Computed values

With r2SCAN meta-GGA, we obtain for L12 Al3Tm an interband part of Im ε(ω) at a photon energy of 3 eV of 22 and an interband part of Im ε(ω) at a photon energy of 5 eV of 7.6.